DFT results

the surface reaction Ta(CH3)2(NH3)Cl2* → Ta(CH3)(NH3)Cl2* + CH3* on the N termination of ε-phase TaN(10-11) was studied in harmonic transition-state theory on r2SCAN+rVV10//rev-vdW-DF2 (remark: the same calculation in rev-vdW-DF2 missed its lab check on barriers), where its log10 of the forward rate constant in s⁻¹ at 200 °C equals 6.6, its log10 of the forward rate constant in s⁻¹ at 300 °C equals 7.6, its log10 of the forward rate constant in s⁻¹ at 400 °C equals 8.3 and its 300 °C reverse rate constant per site at unit coverages, log10(k/s⁻¹) equals 0.8.
the elementary step SiHOH* + * → OH* + SiH* on Ru(0001) was studied in r2SCAN+rVV10//rev-vdW-DF2 (remark: not checked against measurements; a bond is so stretched that an adsorbate may be little more than its pieces), where its ΔEr (each adsorbed species calculated separately) equals 0.90 eV.
the reaction MoO2Br2* → MoO2Br* + Br* on Si-terminated hexagonal MoSi2(10-11) was studied in harmonic transition-state theory on r2SCAN+rVV10//rev-vdW-DF2 (remark: the same calculation in rev-vdW-DF2 missed its lab check on barriers), where its log10 of the forward rate constant in s⁻¹ at 200 °C equals 12.0, its log10 of the forward rate constant in s⁻¹ at 300 °C equals 12.1, its log10 of the forward rate constant in s⁻¹ at 400 °C equals 12.1 and its log10 of the reactive sticking probability at 300 °C equals 0.0.
Within r2SCAN-D4/SMD//B3LYP-D4, the oxidation by H2O2(aq) combined with F⁻ of the germanium-silicon bond in the GeH2(SiH3)-SiH3 cluster used to model SiGe (3 further explicit waters, etchant at 1 mol/L, its parts already together, multistep oxidation) (remark: this method missed its lab check; ωB97M-V's barriers for Ge and SiGe are far above those from measured etch rates) is found to have an effective activation Gibbs energy at 25 °C (maximum rise above the lowest preceding minimum, reactants included) of 70.3 kJ/mol and a log10 of the per-bond transition state theory rate in s⁻¹ at 25 °C with 1 M preformed etchant complex of 0.5.
a bilayer of GaSe-type In2SSe (Se-In-In-S from the bottom) on InSe sliding from AbbA BaaB to AbbA CbbC stacking (sites lettered from the bottom, anions in capitals, strained to a common lattice) was studied in LDA (remark: not checked against measurements), where its lattice parameter equals 3.913 Å, its change in the electrostatic potential jump, upper minus lower vacuum equals -0.7 mV, its half the magnitude of the change in 2D out-of-plane polarization on switching equals 0.003 pC/m, its sliding barrier (out of AbbA CbbC stacking) equals 21.02 meV per unit cell, its sliding barrier per area (out of AbbA CbbC stacking) equals 1.585 meV/Å² and its sliding barrier (out of AbbA BaaB stacking) equals 16.92 meV per unit cell.
1-hexene adsorbed on non-crystalline HfO2 with 6.7 surface OH groups per square nanometer (1.19 nm² cell) was studied in optB88-vdW//r2SCAN+rVV10 (remark: not checked against measurements; one patch of a glass that a learned potential made), where its adsorption energy of the intact molecule, negative when bound equals -0.96 eV.
An O atom (bonded to 1 In, 2 Ga and 1 Zn; 3.65 Å from the defect) at an O vacancy holding two H (charge +2; as one H on metal and a hydroxyl; the missing O was bonded to 1 Ga and 3 Zn; nearest metals Zn at 1.8 Å, Zn at 1.9 Å, Zn at 2.7 Å, Ga at 3.1 Å and In at 3.4 Å) in InGaZnO4 in the amorphous state was studied in r2SCAN (remark: not checked against measurements; a learned potential made the glass; without the cell's charged background, about 0.2 eV higher per unit of positive charge; with the core hole its sign may differ), where its initial-state chemical shift of the O 1s binding energy from its mean in the defect-free film equals 0.51 eV and its initial-state ΔBE(O 1s) vs. the same atom without the defect equals 0.09 eV.
Within RPBE, normal Ga-O bond near the interface of a-Al2O3 on a-In3GaZn2O8 (0.4 Å into the amorphous Al2O3 from interface 1, total charge 0, reaction: Ga-O + H2 → Ga-H + H-O) (remark: one path at one site in one model; not checked against measurements) is found to have a ΔEIS vs. neutral site + H2(g) of 0.73 eV, an ETS relative to neutral site + H2(g) of 2.22 eV and a final-state energy, EFS, with the bare neutral site and H2 in the gas phase as the energy zero of 2.16 eV.
The reaction Si-O + H2S → Si-SH + H-O of one molecule with one Si-O bond in amorphous SiO2 (at one 1.62 Å bond picked as typical, with the attacked Si bonded to 4 O, and the leaving O to 2 Si at an angle of 128° to the bond, with the molecule beside it, before it reacts) was studied in r2SCAN+rVV10 (remark: a learned potential made the glass), where its net atomic charge on the attacked Si (Bader) equals 3.27 e, its partial charge (Bader) on the leaving O equals -1.63 e, its atoms-in-molecules (AIM) net charge of the molecule's sulfur equals 0.08 e and its partial charge (Bader) on the transferred H equals -0.02 e.
Within ωB97M-V//r2SCAN+rVV10, PH3 adsorbed on OH-terminated amorphous Al2O3 (7.2 OH nm⁻²) (coverage 0.90 per nm², intact) (remark: not checked against measurements; one small patch, and a learned potential made the glass; the surface is metastable, as it has a lower form) is found to have an E_slab+ads − E_slab − E_ads,free of -0.49 eV.
Within r2SCAN, Ta [Im-3m] is found to have a bulk N(EF) of 1.22 states/(eV atom).
Within ωB97X-D3(BJ), gaseous c-C4F6⁺ (doublet, cation of: hexafluorocyclobutene) is found to have a lowest Hirshfeld partial charge on any F atom of 0.00 e, a most positive Hirshfeld charge on a single F atom of 0.12 e, a lowest Hirshfeld partial charge on any C atom of 0.17 e, a most positive Hirshfeld charge on a single C atom of 0.22 e, a lowest spin population on an individual fluorine atom from Hirshfeld analysis of 0.02 and a highest Hirshfeld spin population among the fluorine atoms of 0.12.
A Cl atom (bonded to Al and 2 Ru of the surface; one of 2 alike) of reacted SnCl4 (split into Cl2Sn (on Ru) and 2 × Cl (on Al and Ru)) on bare RuAl(110) (coverage 1.00 per nm²) was studied in r2SCAN on r2SCAN+rVV10 geometries (remark: other products may be lower), where its Cl Bader charge (ground state) equals -0.64 e, its q_Bader(Cl) with the core hole (hole charge included) equals -0.11 e and its change in adsorbate Bader electron population from the ground state to the core-hole state (overestimates electron transfer) equals 0.59.
Within HSE06-D3(BJ)//r2SCAN+rVV10, the etch step (*Si)2(*SiH)GeF + HF(g) + H2O(g) → (*Si)(*SiH)GeF2 + *SiH + H2O(g) (HF breaking the Ge-Si back bond, with H2O as the proton's relay) on Si0.5Ge0.5(100)-(2×1), with one H on each dimer atom (at a site where one Ge atom starts bonded to F at 1.76, Si at 2.40, Si at 2.41, Si at 2.45 Å, 1.22 nm² cell) (remark: not checked against measurements; one random arrangement of the alloy; other bonds change too) is found to have a reaction energy ΔE = E(separated products) − E(separated reactants) of 0.09 eV, a reaction energy to the adsorbed products, referenced to the separated reactants, excluding desorption of -0.24 eV and a desorption energy of the volatile product of 0.33 eV.
bulk bcc Nb (stress-free) was studied in r2SCAN+rVV10 (remark: not checked against measurements), where its lattice constant a equals 3.295 Å.
Within a collision-limit estimate on ωB97M(2)//PBE0-D3(BJ), the gas-phase reaction Fe(CO)4(PEt3) → Fe(CO)4 + PEt3 (remark: not checked against measurements; far from the other functionals; a ground state's spin is unsure) is found to have an upper bound on log10(k∞/s⁻¹) at 200 °C of -15.5, an upper bound on log10(k∞/s⁻¹) at 300 °C of -9.1 and an upper bound on log10(k∞/s⁻¹) at 400 °C of -4.6.